2H-WS2 (P63/mmc) doped on the S site to Se/(Se + S) = 6.25% (2.3×10²¹ cm⁻³), bulk layered crystal, periodic array of neutral dopants, at the undoped r2SCAN+rVV10 lattice, site symmetry 3m by r2SCAN+rVV10 (remark: not checked against measurements) -> mean radius R1 of the first coordination shell of Se 2.525 Å, off-centre displacement of selenium 0.14 Å, mean bond distance between the atom to be replaced and its first neighbours in the perfect host crystal 2.409 Å